Task: estimate the r²SCAN+D3(BJ) result for Al₂AsSb [F4̄3m].
Answer: directionally averaged hole effective mass (harmonic mean) 0.223 m_0